Simulation summary

- fivefold-coordinated site on GaF<sub>3</sub>(01-12), ligand transfer F* + SiCl4 → Cl* + SiFCl3, which hands Cl to a top Ga atom (originally bonded to 5 F), lateral cell area of 2.01 nm²: HSE06-D3(BJ)//r²SCAN+rVV10 (remark: not checked against measurements) energy of the most stable bound state found, relative to the separated reactants -1.63 eV, reaction energy from the strongest-bound state located to the separated products 0.88 eV
- fluorinated α-Al<sub>2</sub>O<sub>3</sub>(0001) with 10.2 F/nm², ligand transfer F* + TiCl4 → Cl* + TiFCl3, which hands Cl to a top Al atom (originally bonded to 2 O and 2 F), lateral cell area of 1.37 nm²: rev-vdW-DF2//r²SCAN+rVV10 (remark: not checked against measurements; the starting site has a lower form) energy of the most stable bound state found, relative to the separated reactants -0.89 eV, reaction energy from the strongest-bound state located to the separated products 0.89 eV
- (-111) HfF<sub>4</sub>, ligand transfer F* + AlCl(CH3)2 → Cl* + AlF(CH3)2, which hands Cl to a top Hf atom (originally bonded to 6 F), lateral cell area of 1.78 nm²: r²SCAN+rVV10 (remark: not checked against measurements) energy of the most stable bound state found, relative to the separated reactants -1.85 eV, reaction energy from the strongest-bound state located to the separated products 1.84 eV
- fluorinated β-Ga2O3(010), with 11.6 F per nm², ligand transfer F* + TiCl4 → Cl* + TiFCl3, which hands Cl to a top Ga atom (originally bonded to 3 F and 2 O; already with 2 Cl in place of as many F), 1.37 nm² cell: rev-vdW-DF2//r²SCAN+rVV10 (remark: not checked against measurements; the surface is metastable, as it has a lower form) energy of the most stable bound state found, relative to the separated reactants -1.50 eV